DFT results

compound & space group & system & method & mean C–C distance (defect C to 3 neighbours) [Å] & Si–C bond length at the defect [Å] & net spin magnetic moment [μB] \\
\hline
4H-SiC & P63mc & C on Si's site next to Si on C's site, 4H polytype, charge 0, Cs symmetry & r²SCAN & 1.661 & 1.846 & 0 \\